When a surface Ti atom (bonded to 5 N, and to O of the adsorbate; 0.1 Å above the adsorbate-free surface's top heavy atom) beside intact adsorbed SOCl2 on bare TiN(100) (coverage 0.86 per nm²) is calculated with r²SCAN+rVV10 (remark: partly dissociated, with a bond stretched by over 18%; at best metastable, as a reacted form is lower), the shortest bond length Ti-N is 2.11 Å, the longest bond length Ti-N is 2.17 Å and the bond length Ti-O (to the adsorbate) is 1.96 Å.